Formula; Case; Method; Remark; Result
amorphous indium gallium zinc oxide with an atomic ratio of In:Ga:Zn = 1:4:1; "O vacancy (charge +1; the missing O was bonded to 1 Ga and 2 Zn; nearest metals Zn at 1.6 Å, Ga at 2.0 Å, Zn at 2.2 Å, Ga at 3.2 Å and In at 3.6 Å)"; HSE06 on r2SCAN geometries; "not checked against measurements; a learned potential made the glass; this form is never the stable one in HSE06"; "overall ESR hyperfine broadening from In, Ga and H nuclei (standard deviation σ) 36.6 mT; second-moment width √M2 of the full In, Ga and H ESR hyperfine envelope omitting the nucleus with the largest share of M2 9.1 mT; participation ratio P of the spin distribution (~170-atom cell, whole cell = 1) 0.042"
reduced-density amorphous InGaZnO4 (ρ = 5.53 g cm⁻³); "O vacancy (charge +1; the missing O was bonded to 2 In and 1 Ga; nearest metals In at 2.0 Å, Ga at 2.0 Å, In at 2.7 Å, Ga at 2.9 Å and Zn at 3.3 Å)"; DFT (r2SCAN); "not checked against measurements; a learned potential made the glass; this form is never the stable one in HSE06"; "overall ESR hyperfine broadening from In, Ga and H nuclei (standard deviation σ) 152.0 mT; second-moment width √M2 of the full In, Ga and H ESR hyperfine envelope omitting the nucleus with the largest share of M2 36.4 mT; participation ratio P of the spin distribution (~170-atom cell, whole cell = 1) 0.051"
amorphous indium gallium zinc oxide with an atomic ratio of In:Ga:Zn = 1:3:6; "O vacancy (charge +1; the missing O was bonded to 1 Ga and 3 Zn; nearest metals Ga at 1.8 Å, Zn at 1.9 Å, Zn at 2.1 Å, Zn at 2.6 Å and Ga at 3.1 Å)"; LAK on r2SCAN geometries; "not checked against measurements; a learned potential made the glass; this form is never the stable one in HSE06"; "overall ESR hyperfine broadening from In, Ga and H nuclei (standard deviation σ) 23.9 mT; second-moment width √M2 of the full In, Ga and H ESR hyperfine envelope omitting the nucleus with the largest share of M2 9.8 mT; participation ratio P of the spin distribution (~150-atom cell, whole cell = 1) 0.067"
non-crystalline Ga2O3; "O vacancy holding one H (charge 0; as H on metal; the missing O was bonded to 3 Ga; nearest metals Ga at 1.7 Å, Ga at 1.8 Å, Ga at 2.1 Å, Ga at 3.4 Å and Ga at 3.4 Å)"; LAK on r2SCAN geometries; "not checked against measurements; a learned potential made the glass; this form is never the stable one in HSE06"; "overall ESR hyperfine broadening from In, Ga and H nuclei (standard deviation σ) 107.9 mT; second-moment width √M2 of the full In, Ga and H ESR hyperfine envelope omitting the nucleus with the largest share of M2 25.8 mT; participation ratio P of the spin distribution (~180-atom cell, whole cell = 1) 0.036"